compound & symmetry & case & method & remark & result \\
\hline
Y3Si & Pnma & (010) surface, 9.0 Å film & r2SCAN+SOC & - & density of states within about 0.2 eV of the Fermi level 1.089 states/eV per atom \\
Sr$_{2}$Ga$_{2}$Al (010) surface & No. 12 & t$_{film}$ = 4.6 Å & DFT (PBEsol) & - & mean distance to the nearest neighbour 2.770 Å; distance between the film's outermost nuclei 3.643 Å; shortest distance between two atoms 2.358 Å \\
HfPt$_{2}$Cu (100) surface & No. 59 & t$_{film}$ = 9.1 Å & DFT (PBEsol) & - & density of states within about 0.2 eV of the Fermi level 0.370 states/eV per atom \\
Fe$_{3}$Al$_{4}$ & No. 12 & - & HSE06 hybrid DFT & doubtful: it includes the strain energy of another functional's geometry & formation energy -0.2 eV/atom \\
Mg$_{6}$Si$_{2}$N (111) surface & No. 225 & t$_{film}$ = 9.8 Å & BEEF-vdW & - & electron affinity 3.8 eV \\
Ir$_{2}$HgO$_{6}$ & No. 162 & - & HSE06 hybrid DFT & - & largest spin moment on one atom 1.038 μB \\
IrAsTe & No. 198 & neutral Ir on the As site, relative to the pure elements, supercell of 48 atoms & HSE06 hybrid DFT & doubtful: it includes the strain energy of another functional's geometry & formation energy 3.0 eV \\
BaAu5 & P6/mmm & (10-10) surface, 4.0 Å film & HSE06 hybrid DFT & doubtful: it includes the strain energy of another functional's geometry & surface energy 0.9 J/m2 \\
RhNi4Al5 & P4/mmm & (110) surface, 8.2 Å film & r2SCAN meta-GGA & - & density of states within about 0.2 eV of the Fermi level 0.511 states/eV per atom \\
karelianite (V$_{2}$O$_{3}$) & - & vanadium-site Ti, on 1 of 16 sublattice sites & DFT (PBEsol) & - & lattice constant a 4.793 Å; lattice constant c 14.22 Å; mean distance from the doped site to its 6 nearest neighbours 1.995 Å; change in volume per atom 0.676 % \\
BaMg$_{2}$AgZn (100) surface & No. 107 & t$_{film}$ = 9.1 Å & HISS & - & density of states within about 0.2 eV of the Fermi level 0.512 states/eV per atom \\
BaPdSi$_{3}$ (100) surface & No. 107 & t$_{film}$ = 8.7 Å & HISS & doubtful: it includes the strain energy of another functional's geometry & surface energy 0.8 J/m2 \\
AgAl7 & P4/mmm & neutral Al vacancy (site 1 of 4), 32-atom cell & r2SCAN+SOC & - & density of states within about 0.4 eV of the Fermi level 0.363 states/eV per atom \\
Mg2TiGa & P4/mmm & Sc substituting for Ti, 1 in 8 & PET-OMat-S (machine-learned potential) & - & substitution energy -0.5 eV \\
Hf$_{2}$ZrAgN & No. 10 & N-site As, on 1 of 6 sublattice sites & HSE06 hybrid DFT & - & density of states within about 0.4 eV of the Fermi level 0.383 states/eV per atom \\
HfRhZn$_{2}$ & No. 35 & - & PET-MAD-S 1.6 (machine-learned potential) & doubtful: it relaxed to a cell whose proportions differ from the given one's by over 8% & shear modulus (Hill average) 26.43 GPa; Young's modulus (Hill average) 73.58 GPa; Poisson's ratio (Hill average) 0.392; longitudinal speed of sound in a polycrystal 3.726 km/s; transverse speed of sound in a polycrystal 1.569 km/s; elastic Debye temperature 209.9 K \\